crystal; symmetry; method; maximum dynamically screened moment of a d shell in the paramagnetic state [μB]; largest instantaneous d-shell magnetic moment [μB]; quasiparticle mass renormalisation
tungsten ruthenium silicide (WRuSi2); P-6m2, no. 187; PBEsol+DMFT; 0.095; 1.417; 1.073